When orthorhombic Cu3AgRu2 [Amm2] is calculated with SevenNet-0 (machine-learned potential) (remark: without LO-TO splitting), the highest optical phonon frequency at Γ is 226 cm^-1.
We ran DFT-HSE06 on the (010) surface of BaAuSbTe3 [P21/m] (8.9 Å film) and found that its conduction band minimum below the vacuum level is 3.40 eV.
When Sr substituting for U in UCu2Si2 [I4/mmm] (1 in 5) is calculated with HSE12s, the N(E) within ~0.4 eV of E_F is 0.225 states/eV per atom, the electron spin polarization in an energy window around E_F is 20.66 %, the net spin magnetisation per cell is 8.902 μ_B and the maximum site-projected spin moment is 2.038 μ_B.
When orthorhombic ordered Mg0.5Hg0.5Se [Pmn21] is calculated with DFT-PBEsol, the polycrystalline shear modulus in the Voigt-Reuss-Hill approximation is 14.44 GPa, the E_VRH is 39.42 GPa, the Voigt-Reuss-Hill Poisson ratio ν_VRH is 0.364, the longitudinal wave velocity of the polycrystalline aggregate is 3.424 km s⁻¹, the isotropic aggregate V_S is 1.581 km s⁻¹ and the θ_D from elastic constants is 175.7 K.
We ran DFT-PBEsol on a germanium-for-phosphorus substitution (GeP) in trigonal Al6N5P [P31m] (1/6 substitution) and found that its substitution energy E_sub is 3.51 eV.
We ran DFT-r2SCAN on rhombohedral Ta3SrBa3NaO12 [R-3m] and found that its electron effective mass is 0.85 m₀.
We ran M06-2X on monoclinic Se8TeO3 [C2] and found that its R at 589 nm is 22.22 %, its refractive index at a wavelength of 589 nm is 2.783, its optical extinction coefficient at a wavelength of 589 nm is 0.000, its refractive index at a wavelength of 193 nm is 2.660 and its optical extinction coefficient at a wavelength of 193 nm is 2.928.
When a thin (110)-oriented layer of Al3Zn (slab thickness ca. 8 Å, Miller indices {100} in the underlying cubic lattice, Cd substitution at the outermost Al positions) is calculated with rev-vdW-DF2, the work function is 4.34 eV.